Computed values

| formula | space group | case | theory | remark | result |
|---|---|---|---|---|---|
| slab of Si(111) whose top-layer atoms are each capped with one H | - | etch step (*Si)GeHCl2 + HCl(g) → *SiH + GeHCl3(g) (HCl breaking the last Ge-Si back bond), 1.15 nm² supercell | rev-vdW-DF2//r²SCAN+rVV10 | r2SCAN+rVV10 missed its lab check on barriers | forward barrier from the adsorbed state 1.88 eV; energy of the transition state with respect to the infinitely separated reactants 1.63 eV; reverse activation energy relative to the adsorbed products 1.88 eV |
| amorphous Si3N4 with 4.3 NH2 and 4.3 NH per nm² | - | benzaldehyde adsorbed, 1.16 nm² cell, gas at 10 Pa | transition-state theory on ωB97M-V//r²SCAN+rVV10 | not checked against measurements; one patch of a glass that a learned potential made; the slab has a lower form | common logarithm of the fraction of sites occupied by the intact molecule at equilibrium at 250 °C, disregarding reactions -5.8 |
| cubic RuAl (ruthenium aluminide) | Pm-3m, cubic | under uniaxial strain perpendicular to (110), in-plane lattice parameters fixed | RPBE | not checked against measurements; in r2SCAN an instability sets in before the peak | uniaxial-strain ideal strength σ_ideal at the first Cauchy stress maximum 33.2 GPa; engineering strain corresponding to the ideal tensile strength 24 % |
| wurtzite gallium(III) nitride | P6_3mc, hexagonal | point defect Co_i, q = +1, S = 1, approx. C3v | PBEsol on HSE06 geometries | - | total spin-up minus spin-down population of the Co atoms 1.68 electrons; total spin-up minus spin-down population of the Ga atoms 0.05 electrons; total spin-up minus spin-down population of the N atoms 0.28 electrons |
| zinc-blende aluminium phosphide | F-43m, cubic | point defect Ge_P | DD-RSH-CAM | this method missed its lab check on levels | E_ZPL (electron capture, initial charge 0) 1.48 eV; lattice relaxation energy for electron capture by the 0 charge state 0.42 eV; average phonon energy ⟨ħω⟩ for electron trapping at a defect of charge 0 43 meV; lower limit of the Huang-Rhys parameter for electron capture at q = 0 9.7; classical energy barrier to non-radiative electron capture by the defect in charge state 0 0.68 eV; peak emission energy E_em for electron capture at charge 0 (if radiative) 1.06 eV |
| tetragonal P4mm PbTiO3(001) ferroelectric capacitor with Al(001) electrodes under short-circuit boundary conditions | - | 17 cation planes thick, ending in TiO2, fcc Al strained to fit the film, abrupt single-domain model | r²SCAN+rVV10 | not checked against measurements; carriers spilled into the film in r2SCAN+rVV10, so barriers and fields reflect a pinned band edge, not the interface | polarization perpendicular to the film for the geometry of its central layers, taken at zero electric field 85.0 μC cm⁻² |
| wurtzite AlN | P63mc | vacancy of Al, net spin 3 μB at charge 0 and 2 μB at charge -1 | HISS | this method missed its lab check | (0/-1) acceptor level above the valence band 2.44 eV; (0/-1) acceptor level below the conduction band 4.18 eV |
| P21/c ZrO2 with 12.5% of the cations replaced by Y and 6.25% by Mo | - | fully relaxed, single Zr26Y4Mo2O64 SQS | HSE | not checked against measurements | average high-frequency dielectric constant ε_∞ 4.56 |
| hydroxyl-covered (0001) face of alpha-Al2O3 bearing 15.3 bridged OH groups per square nanometre | - | Ta atom (in C8H24N4Ta; bonded to 4 N, and to O of the surface) of the adsorbed product of the step O-H* + Ta(NMe2)5 → O-Ta(NMe2)4* + HNMe2, adsorption density 0.73 nm⁻² | HSE06 ΔSCF on r²SCAN+rVV10 geometries | its lab check passed, but had no case like this; its calibration, in a metal, may not carry over; the product may have lower forms; less sure for a transition metal in a compound | binding energy E_b of the tantalum 4f7/2 level with respect to the vacuum level of the surface without adsorbates (calibrated to one measured line) 28.91 eV |
| Mo | Im-3m | interstitial C at the ⟨100⟩ edge dislocation, Burgers vector ⟨100⟩, line along ⟨011⟩, glide plane (011), one defect per 8.9 Å of line | GGA-PBEsol | - | C nearest-neighbour distance in bulk 1.95 Å; Löwdin charge of C in the bulk -0.70 e |
| graphite (0001) | - | one impact of a neutral 5 eV Ar atom, polar angle of incidence 60°, impact parameters of 1.74 Å and 1.03 Å with respect to two first-layer C atoms, surface temperature 0 K, evaluated when the force on the projectile peaks | r²SCAN | not checked against measurements; one trajectory, not a mean | E_pot − E_pot(slab at rest, projectile at ∞) 0.94 eV |
| intermediate in the aqueous cleavage of the Si-C bond of SiF3-CH3 (a cluster model of a low-k organosilicate) by acid hydrolysis with H3O⁺ | - | 1 further explicit water, etchant at 1 mol/L, associative path; at this point: adduct | B3LYP-D4/C-PCM | - | Si–C distance to the leaving group 1.838 Å; Si-O bond length (entering group) 2.049 Å; ∠(new bond, bond to LG) 88 ° |
| gaseous W(vinyl)Cl5 | - | name: pentachloro(vinyl)tungsten | ωB97X-D3(BJ) | - | Hirshfeld partial charge on tungsten 0.57 e; net Hirshfeld charge of the vinyl fragment -0.09 e; lowest Hirshfeld partial charge on any Cl atom -0.12 e; highest Hirshfeld charge on any Cl atom -0.07 e |
| gas-phase dissociative ionization e⁻ + HfCpCl → HfCl⁺ + Cp + 2 e⁻ | - | - | PBE0-D3(BJ)//ωB97X-D3(BJ) | not checked against measurements; a ground state's spin is unsure | reaction threshold energy from thermochemistry at 0 K 11.62 eV |
| Al(N(CH3)2)Cp* → Al(N(CH3)2)* + Cp* on Al/Ni-terminated NiAl(110) (* = adsorbed) | - | - | r²SCAN+rVV10//rev-vdW-DF2 | this method puts whole depositions too far uphill | reaction energy with each species adsorbed separately 0.40 eV |
| interstitial H near the interface of orthorhombic Hf0.5Zr0.5O2(100) on amorphous SiO2 | - | 4.1 Å into the orthorhombic Hf0.5Zr0.5O2 from interface 2, bonded to 1 O at charge +1, bonded to 1 Hf + 2 Zr at charge -1 | HSE | one site in one model; one charge is only metastable; the H stays a proton, with its electrons on the stack's own atoms; its depth differs with its charge; this method missed its lab check; includes rebonding | vertical level above valence band of orthorhombic Hf0.5Zr0.5O2 (charge 0 to +1) 3.73 eV; Franck-Condon relaxation energy in charge state +1 after the vertical transition from 0 2.09 eV; mass-weighted atomic displacement on charge capture or emission, ΔQ (+1/0) 9.0 amu^½ Å |
| surface reaction O3_ads → O2_ads + O_ads on single-crystal Ru(10-15) | - | - | rev-vdW-DF2 | this method missed its lab check; it probably has a faster way to split; no saddle, as the path falls straight to the products; further bonds break past the saddle | E_max(proposed path) − E(adsorbed reactant) 0.19 eV; apparent activation energy along the proposed path, relative to the reactant in the gas phase -3.82 eV |
| anatase TiO2:Y,Li (1 Y replacing Ti, 1 interstitial Li, 8-formula-unit cell) | - | most stable of the configurations considered, cell and ions relaxed without stress, Cm (No. 8), a ≤ b along the ideal anatase axes | DFT-LDA | not checked against measurements; functionals give different space groups; the cell is polar, so this may be a frozen ferroelectric's response; includes local shifts around the defects | polarization P from ionic displacements and formal charges 12.7 μC cm⁻² |
| the intermediate in the aqueous cleavage of the Si-C bond of Si(CH2SiH3)2F-CH2SiH3 (a cluster model of SiC or SiCO) by OH⁻ | - | 3 further explicit waters, etchant at 1 mol/L, associative path; at this point: adduct | B3LYP-D4/C-PCM | - | Si–C distance to the leaving group 1.895 Å; Si-O bond length (entering group) 1.843 Å; ∠(new bond, bond to LG) 90 ° |
| the gas-phase dissociation InCl3(AsH3)⁻ (in loosely held pieces) → InCl3⁻ + AsH3 | - | - | ωB97M-V//ωB97X-D3(BJ) | not checked against measurements | energy of dissociation at 0 K 0.15 eV |
| *Al(C2H5)3Cl → *Al(C2H5)3 + *Cl on theta-CuAl2(001) (Al-terminated) | - | - | harmonic transition-state theory on optB88-vdW//rev-vdW-DF2 | the same calculation in rev-vdW-DF2 missed its lab check on barriers; the saddle is mainly another motion than the bond's breaking | 200 °C forward rate constant, log10(k/s⁻¹) 7.6; 300 °C forward rate constant, log10(k/s⁻¹) 8.4; 400 °C forward rate constant, log10(k/s⁻¹) 9.0; log10 of the backward rate constant in site⁻¹ s⁻¹ at 300 °C and unit coverages 8.0 |
| gaseous PMe2(NCO)⁺ | - | doublet, cation of: (isocyanato)dimethylphosphine | ωB97X-D3(BJ) | - | zero-point vibrational energy (ZPVE) 2.451 eV |
| amorphous InGaZnO4 of low density (5.53 g/cm³) | - | Ga atom (neighbours O at 1.82, 1.83 and 1.85 Å; H at 1.63 Å; nearest metal Zn at 3.10 Å; 1.63 Å from the defect) at an O vacancy holding one H (charge +1; as H on metal; the missing O was bonded to 1 Ga and 2 Zn; nearest metals Zn at 2.1 Å, Ga at 2.2 Å, Zn at 2.5 Å, Zn at 3.3 Å and Ga at 3.8 Å) | r²SCAN | not checked against measurements; a learned potential made the glass; includes a lasting rearrangement of the glass; without the cell's charged background, about 0.2 eV higher per unit of positive charge; with the core hole its sign may differ | initial-state Ga 1s binding energy relative to the average for gallium in the defect-free film -0.21 eV; initial-state Ga 1s core-level binding energy shift relative to the same atom in the defect-free structure 0.47 eV |
| gaseous NSi2H6 | - | name: disilylaminyl radical | binary-encounter-Bethe (BEB) theory on Hartree-Fock orbitals with an ωB97M-V threshold | not checked against measurements | total electron ionization cross section at 70 eV 9.72 Å²; total electron ionization cross section at 100 eV 9.25 Å²; total electron ionization cross section at 200 eV 7.07 Å²; total electron ionization cross section at 500 eV 4.02 Å²; total electron ionization cross section at 1000 eV 2.40 Å² |